GGA-PBEsol predicts that a perovskite SrZrO3 supercell of 8 formula units with 1 Zr replaced by Y and 1 H added interstitially (lowest arrangement found, stress-free, space group P1, pseudocubic axes a ≤ b ≤ c) (remark: the same calculation in r2SCAN+rVV10 missed its lab check; the cell is polar, so this may be a frozen ferroelectric's response) has a soft-mode frequency along a of 210 cm-1, a soft-mode frequency along b of 209 cm-1, a soft-mode frequency along c of 65 cm-1, a soft-mode share of the ionic permittivity along a of 0.23, a soft-mode share of the ionic permittivity along b of 0.14 and a soft-mode share of the ionic permittivity along c of 0.11.

optB88-vdW//rev-vdW-DF2 gives the reaction NH2* + O* → NH* + OH* on the Al/Ru-terminated RuAl(110) surface (remark: the same calculation in rev-vdW-DF2 missed its lab check) an activation barrier from the separately adsorbed reactants of 1.03 eV.